| compound | space group | case | method | remark | result |
|---|---|---|---|---|---|
| In$_2$Si$_2$O$_7$ | C2/m, No. 12 | Nb dopant on a Si site, 25% Nb | AM05 | doubtful: the moment doesn't fit the electron count, so bands are partly filled on this k-mesh | total magnetization of the cell 0.640 μ_B; maximum spin magnetic moment on a single atom 0.397 μ_B |
| Fr2CrSe2 | Ibam | In substituting for Cr, 1 in 6 | HISS | - | total magnetization of the cell 21 μ_B; maximum spin magnetic moment on a single atom 3.924 μ_B |
| skutterudite PrFe$_4$As$_{12}$ | - | neutral interstitial Fe, 34-atom cell | DFT-PBEsol | doubtful | total magnetization of the cell 2.196 μ_B; maximum spin magnetic moment on a single atom 2.005 μ_B |
| wurtzite-stannite Cu$_2$ZnSiS$_4$ | - | Sc dopant on a Zn site, 1 in 4 | mBEEF | - | total magnetization of the cell 1 μ_B; maximum spin magnetic moment on a single atom 0.669 μ_B |
| K$_2$LiGaAs$_2$ | Cmce, No. 64 | Pb dopant on a Ga site, 1 in 4 | DFT (r2SCAN) | doubtful: the moment doesn't fit the electron count, so bands are partly filled on this k-mesh | total magnetization of the cell 0.885 μ_B; maximum spin magnetic moment on a single atom 0.103 μ_B |
| K2NiF4-type Ca$_2$SiO$_4$ | - | Pd dopant on a Ca site, 1 in 10 | DFT-PBEsol | - | total magnetization of the cell 2 μ_B; maximum spin magnetic moment on a single atom 1.100 μ_B |
| delafossite CuInO2 | R-3m | Mo substituting for Cu, 1 in 7 | DFT-PBEsol | doubtful: the moment doesn't fit the electron count, so bands are partly filled on this k-mesh | total magnetization of the cell 4.334 μ_B; maximum spin magnetic moment on a single atom 2.884 μ_B |
| 21R-SiC | R3m, No. 160 | Mn dopant on a Si site (site 1 of 7), 3.57% Mn | DFT-PBEsol | - | total magnetization of the cell 3 μ_B; maximum spin magnetic moment on a single atom 2.405 μ_B |
| AlB$_6$N$_7$ | C2, No. 5 | neutral interstitial H atom, 56-atom cell | DFT (LDA) | - | total magnetization of the cell 1 μ_B; maximum spin magnetic moment on a single atom 0.141 μ_B |
| Na$_2$LiTlCl$_6$ | R3, No. 146 | neutral Cl-site vacancy (site 1 of 2), 40-atom cell | DFT (r2SCAN) | - | total magnetization of the cell 1 μ_B; maximum spin magnetic moment on a single atom 0.278 μ_B |
| La$_2$TaNbO$_8$ | C2, No. 5 | As dopant on an O site (site 1 of 4), 1 in 16 | DFT-PBEsol | - | total magnetization of the cell 1 μ_B; maximum spin magnetic moment on a single atom 0.331 μ_B |
| CuAlBr$_4$ | P$\bar{4}$2c, No. 112 | Zn dopant on an Al site, 1 in 4 | DFT (r2SCAN) | doubtful | total magnetization of the cell 0.999 μ_B |
| stannite Ag$_2$CdSnSe$_4$ | - | P dopant on a Se site, 1 in 20 | DFT (LDA) | doubtful: the moment doesn't fit the electron count, so bands are partly filled on this k-mesh | total magnetization of the cell 0.791 μ_B; maximum spin magnetic moment on a single atom 0.256 μ_B |
| LaAl$_3$O$_6$ | C2/c, No. 15 | Hf dopant on a La site, 1 in 4 | PBEsol+SOC | doubtful: the moment doesn't fit the electron count, so bands are partly filled on this k-mesh | total magnetization of the cell 0.873 μ_B; maximum spin magnetic moment on a single atom 0.499 μ_B; magnitude of the largest atomic orbital magnetic moment 0.117 μ_B |
| Ge3N4 | P31c | B substituting for Ge (site 2 of 2), 1 in 12 | DFT-PBEsol | doubtful | total magnetization of the cell 0.500 μ_B; maximum spin magnetic moment on a single atom 0.110 μ_B |
| BaCaO2 | Pnma | Y substituting for Ba, 1 in 8 | DFT-PBEsol | doubtful: the moment doesn't fit the electron count, so bands are partly filled on this k-mesh | total magnetization of the cell 0.649 μ_B; maximum spin magnetic moment on a single atom 0.034 μ_B |
| AlNbO$_4$ | F$\bar{4}$3m, No. 216 | neutral Nb-site vacancy, 24-atom cell | DFT-PBEsol | - | total magnetization of the cell 5 μ_B; maximum spin magnetic moment on a single atom 0.997 μ_B |
| CdZn$_2$S$_3$ | R3m, No. 160 | Sb dopant on a Zn site (site 1 of 2), 1 in 8 | DFT-PBEsol | doubtful: the moment doesn't fit the electron count, so bands are partly filled on this k-mesh | total magnetization of the cell 0.704 μ_B; maximum spin magnetic moment on a single atom 0.202 μ_B |
| Mg$_3$Cd$_3$Se$_5$Te | P3m1, No. 156 | As dopant on a Se site (site 5 of 5), 1 in 20 | MS0 | doubtful | total magnetization of the cell 0.926 μ_B |
| wolframite InTaO$_4$ | - | Ge dopant on an In site, 1 in 4 | DFT (r2SCAN) | - | total magnetization of the cell 1 μ_B; maximum spin magnetic moment on a single atom 0.244 μ_B |
| GaAlBN$_3$ | P2$_1$, No. 4 | Zn dopant on a B site, 1 in 6 | DFT-PBEsol | doubtful: the moment doesn't fit the electron count, so bands are partly filled on this k-mesh | total magnetization of the cell 0.855 μ_B; maximum spin magnetic moment on a single atom 0.127 μ_B |
| MgCd3Zn2O6 | Pm | Cu substituting for Zn (site 1 of 2), 1 in 4 | r²SCAN+rVV10 | - | total magnetization of the cell 1 μ_B; maximum spin magnetic moment on a single atom 0.646 μ_B |
| SrMoF$_6$ | R$\bar{3}$, No. 148 | O dopant on a F site, 4.17% O | HISS | - | total magnetization of the cell 7 μ_B; maximum spin magnetic moment on a single atom 1.303 μ_B |
| Rb2ZnAsH | P21/m | neutral H vacancy, 30-atom cell | r²SCAN+D4 | - | total magnetization of the cell 1 μ_B; maximum spin magnetic moment on a single atom 0.084 μ_B |
| Sc2ZnVO6 | P1 | F substituting for O (site 3 of 6), 1 in 18 | DFT-PBEsol | - | total magnetization of the cell 4 μ_B; maximum spin magnetic moment on a single atom 1.106 μ_B |
| AlN | - | Au dopant on an Al site, 1 in 36 | DFT (r2SCAN) | - | total magnetization of the cell 2 μ_B; maximum spin magnetic moment on a single atom 0.496 μ_B |
| B1 Cl2 Cs1 O3 Zn2 | R32, No. 155 | neutral missing Cs atom, 36-atom simulation cell | r²SCAN+rVV10 | - | total magnetization of the cell 0.985 μ_B; maximum spin magnetic moment on a single atom 0.052 μ_B |
| Ca$_2$CoTeO$_6$ | P2$_1$/c, No. 14 | Sr dopant on a Ca site, 1 in 8 | r²SCAN+rVV10 | - | total magnetization of the cell 12 μ_B; maximum spin magnetic moment on a single atom 2.635 μ_B |
| Rb$_2$Co$_2$NiS$_4$ | Fmmm, No. 69 | Fe dopant on a Ni site, 1 in 4 | DFT-PBEsol | - | total magnetization of the cell 10 μ_B; maximum spin magnetic moment on a single atom 2.050 μ_B |
| CsFeI4 | P21/c | Te substituting for I (site 4 of 4), 1 in 16 | DFT (r2SCAN) | not the ground state | total magnetization of the cell 19 μ_B; maximum spin magnetic moment on a single atom 3.775 μ_B |
| WZ InAs | - | Ti dopant on an In site, 1 in 18 | hybrid DFT (HSE06) | doubtful | total magnetization of the cell 1 μ_B; maximum spin magnetic moment on a single atom 0.029 μ_B |
| Ti2IrAl3 | P63/mmc | Ag substituting for Ir, 1 in 6 | AM05 | doubtful | total magnetization of the cell 3.447 μ_B |